{"formula": "diamond cubic Si", "case": "interstitial Cl paired with a S substitutional, charge 0, spin 1/2, about Cs symmetry, nucleus: Si with 4 Si at 2.35 to 2.36 Å, 3.4 Å from the atom with the most spin", "xc": "r2SCAN on HSE06 geometries", "net spin within the atom's Voronoi cell [electrons]": 0.022}